{"formula": "one argon atom introduced into the amorphous Ru50Ta50 structure", "case": "in one cell, at the most stable site, with nearby atoms Ta 2.47, Ta 2.49, Ru 2.60, Ta 2.70, Ta 3.08 Å away", "xc": "r2SCAN", "remark": "a learned potential made the glass", "QTAIM charge on Ar [e]": -0.28, "approximate partial atomic volume of argon [Å3]": 23.6, "maximum host-atom displacement (Ta atom) [angstrom]": 1.11}
{"formula": "titanium monosilicide", "sg": "No. 62", "case": "argon interstitial, ground-state configuration, 3 Ti and 1 Si around Ar, matrix Si forced out of lattice positions", "xc": "r2SCAN", "net Bader charge of argon [e]": -0.31, "V_Bader(Ar) [Å3]": 15.3}
{"formula": "cobalt aluminide", "sg": "No. 221", "case": "one Ar atom captured by the Co monovacancy, Ar coordinated by 8 Al and 6 Co", "xc": "r2SCAN", "remark": "run without spin, though r2SCAN would give the crystal moments", "net Bader charge of argon [e]": -0.54, "V_Bader(Ar) [Å3]": 14.6}
{"formula": "amorphous As2Se3 network", "case": "one Ar atom, single-cell bottleneck, center-to-nearest-atom distance 2.2 Å in the pristine glass, closest approach 2.95 Å between Ar and As, evaluated at the transition state", "xc": "r2SCAN+rVV10", "remark": "a learned potential made the glass; the top is approximate, as no saddle converged", "QTAIM charge of Ar [e]": -0.05, "maximum host-atom displacement [angstrom]": 1.51, "energy cost of deforming the glass [eV]": 0.78}